Calculated properties

formula & symmetry & system & functional & remark & result \\
\hline
NbN & P-6m2 & H trapped at a vacancy of N, H next to 6 Nb and 2 N & r²SCAN & - & Bader charge of H -0.60 e; Bader volume of H 5.7 Å³ \\
Co & P63/mmc & H migration by the interstitial mechanism, ferromagnetic, at the highest saddle for diffusion in three dimensions, H next to 3 Co & RPBE & - & Bader charge of H -0.28 e; Bader volume of H 2.9 Å³; magnetic moment of H 0.02 μB; change in total magnetic moment from the perfect crystal -0.6 μB \\
an O vacancy holding one H in amorphous Ga2O3 & - & charge 0, with H bonded to Ga at 1.56 Å, and 2.79 Å from the nearest O & r²SCAN & a learned potential made the glass & Bader charge of H -0.42 e \\
O vacancy filled by one H in amorphous In-Ga-Zn oxide, In:Ga:Zn atomic ratio 10:1:1 & - & total charge 0, r(H–In)₁ = 1.98 Å, r(H–In)₂ = 2.00 Å, r(H···O) = 2.58 Å to the nearest O & r²SCAN & a learned potential made the glass & Bader charge of H -0.41 e \\
hydrogen substituting for oxygen (H_O) in amorphous InGaZnO₄ generated with a cooling rate of 270 K/ps & - & total charge 0, r(H–Zn) = 1.75 Å, r(H–In) = 1.88 Å, r(H···O) = 2.65 Å to the nearest O & r²SCAN & a learned potential made the glass & Bader charge of H -0.45 e \\
hexagonal GaN (gallium mononitride) & P6₃mc & interstitial H at the extrinsic stacking fault on (0001), net charge +1 e & r²SCAN & - & Bader charge of H (on the lowest site in or beside the fault) 0.24 e; distance from H to its nearest atom (on the lowest site in or beside the fault) 1.009 Å; Bader charge of H (far from the fault) 0.24 e; distance from H to its nearest atom (far from the fault) 1.008 Å \\
hydrogen interstitial defect in a-Ga-Zn-O, Ga/Zn = 5/1 & - & total charge 0, r(H–Zn) = 1.93 Å, r(H–Ga) = 2.16 Å, r(H···O) = 2.29 Å to the nearest O & r²SCAN & a learned potential made the glass & Bader charge of H -0.07 e \\
cubic RuSi (ruthenium monosilicide) & Pm-3m & diffusion of interstitial H, rate-limiting transition state for 3D diffusion, H with 3 Ru and 2 Si neighbors & r²SCAN & - & Bader charge of H -0.49 e; Bader volume of H 3.3 Å³ \\